Simulation summary

compound & case & method & rise of the SiCl (at 120.4 fs) [Å] & rise of the SiCl (at 182 fs) [Å] \\
\hline
H-passivated Si(110) (initially one H per top-layer Si) with HCl added at a coverage of 0.8 nm⁻² & recoil ejection of SiCl from the surface, 1.25 nm² cell, 0 K, one simulation of a 10.49 eV kick along the outward normal to the whole SiCl unit, which is anchored by 3 Si-Si bonds and whose Si sits 2.59 Å below the top atom & r²SCAN molecular dynamics & 3.51 & 4.01 \\